Calculated properties

Bi₂TiAlO₆ (bismuth titanium aluminum oxide) (P4/mmm) by DFT (LDA) → DOS within ~0.2 eV of E_F 0.289 states/eV per atom